crystal & symmetry & case & functional & remark & surface energy [J/m²] \\
\hline
(11$\bar{1}$)-oriented BeSnAsP surface & Cc & - & r2SCAN+rVV10 & may be polar & 1.2 \\
Cu2CdSnTe3Se & Cm & (001) surface & DFT (r2SCAN) & - & 0.3 \\
Y3PdAl3Si2 & P-62m & (21-30) surface & DFT (r2SCAN) & - & 1.3 \\
Ba3TiTa4O15 & Pc & (010) surface & DFT (r2SCAN) & perhaps lowered by a distortion & 1.0 \\